Computed values

| Compound | System | Functional | Remark | Result |
|---|---|---|---|---|
| amorphous SiO2 surface model (OH coverage = 4.1 nm⁻²) | band of the antisymmetric C-H stretch of CH3 bonded to O (6 modes per cell) at the reacting site before the step O-H* + O-Hf(OMe)3* → (O)2Hf(OMe)2* + MeOH (earlier: Hf(OMe)4 monomer binds at O-H and loses OMe as MeOH), simulation cell of 1.5 nm² | rev-vdW-DF2 | one small patch, and a learned potential made the glass | mean length of the stretching bonds 1.104 Å |
| hydroxylated (-111) face of monoclinic-phase HfO2 with singly coordinated OH at 2.3 nm⁻² and bridging OH at 2.3 nm⁻² | band of the Mo-O stretch of O bonded to three Hf and Mo (mixed with the symmetric Mo-F stretch of F bonded to Hf and Mo; one mode per cell) at the reacting site after the step O-H* + MoF6 → O-MoF5* + HF, simulation cell of 1.3 nm² | r2SCAN+rVV10 | other bonds also changed, which the equation doesn't show; the product may have lower forms | mean length of the stretching bonds 2.029 Å; Cartesian force constant between the bond's two atoms (along the bond) 6.4 eV/Å²; share of the named motion in the band 47 % |
| amorphous InGaZnO4 surface model (OH coverage = 6.9 nm⁻²) | band of the O-H stretch of OH bonded to Ga (one mode per cell) at the reacting site before the step O-H* + MoO2Cl2 → O-MoO2Cl* + HCl, simulation cell of 1.2 nm² | r2SCAN+rVV10 | one small patch, and a learned potential made the glass | mean length of the stretching bonds 0.961 Å; Cartesian force constant between the bond's two atoms (along the bond) 50.2 eV/Å² |
| β-Si3N4(10-10) (NH2: 4.5 nm⁻², NH: 4.5 nm⁻²) | band of the antisymmetric N-H stretch of weakly hydrogen-bonded NH2 bonded to Si (one mode per cell) at the reacting site after the step N-H* + HfCl4 → N-HfCl3* + HCl, simulation cell of 1.3 nm² | r2SCAN+rVV10 | the product may have lower forms | mean length of the stretching bonds 1.017 Å; Cartesian force constant between the bond's two atoms (along the bond) 39.5 eV/Å²; hydrogen-bond length from H to N 2.21 Å |
| otherwise H-covered Si(110) | band of the O-H stretch of OH bonded to Si (one mode per cell) at the reacting site after the step H2O(g) → OH* + H* (at two bonded surface atoms (bare Si and bare Si)), 1.3 nm² cell | r2SCAN+rVV10 | the product may have lower forms | mean length of the stretching bonds 0.964 Å; Cartesian force constant between the bond's two atoms (along the bond) 48.3 eV/Å² |
| Mo(110) with no preadsorbed species | band of the N-C stretch of CH3 bonded to N (mixed with the N-C stretch of CH2 bonded to two Mo and N; one mode per cell) at the reacting site after the step NMe2* → MeN=CH2* + H* (earlier: NMe2 is adsorbed alone), simulation cell of 1.1 nm² | rev-vdW-DF2 | the product may have lower forms | mean length of the stretching bonds 1.467 Å |